Simulation summary

r2SCAN+D3(BJ) run on MgCaRb2F6 [Fm-3m, no. 225] finished: static dielectric constant = 6.8
r2SCAN run on ScRbC2O6 [R-3, no. 148] finished: static dielectric constant = 7.8